According to HSE06 ΔSCF on r²SCAN+rVV10 geometries, an S atom (in Cl2HHfS; bonded to H and Hf; accepting an H bond from O) of the adsorbed product of the step O-HfCl3* + H2S → O-HfCl2(SH)* + HCl (earlier: HfCl4 binds at O-H and loses Cl as HCl) on α-cristobalite SiO2(101) with 4.9 single silanols per nm² (coverage 0.61 per nm²) (remark: not checked against measurements; the product may have lower forms) has a S 2p3/2 binding energy shift relative to S bonded to 2 H in gas-phase H₂S of -2.20 eV.

According to HSE06 ΔSCF on r²SCAN+rVV10 geometries, an S atom (bonded to 2 Si of the surface) of adsorbed atomic S on clean Si(100)-p(2×2) surface with asymmetric dimers (coverage 0.85 per nm²) (remark: not checked against measurements) has a S 2p3/2 binding energy shift relative to S bonded to 2 H in gas-phase H₂S of -3.65 eV.

At the r²SCAN ΔSCF on r²SCAN+rVV10 geometries level, an S atom (in OS; bonded to O, and to 2 Ru of the surface) of reacted SOCl2 (split into OS (on Ru) and 2 × Cl (on Ru)) on Ru(0001)-(2×2) with 0.25 ML of O in hcp sites (coverage 0.99 per nm²) (remark: not checked against measurements; other products may be lower) shows a work-function-corrected S 2p3/2 binding-energy shift (φ of the adsorbate-free surface added) relative to S coordinated by O and 2 Cl in the free SOCl₂ molecule of -6.32 eV, an initial-state part of the S 2p3/2 shift (relative to S bonded to O and 2 Cl in gaseous SOCl2, after adding the adsorbate-free surface's work function) of -2.57 eV and a final-state (screening) part of the S 2p3/2 shift (relative to S bonded to O and 2 Cl in gaseous SOCl2, after adding the adsorbate-free surface's work function) of -3.75 eV.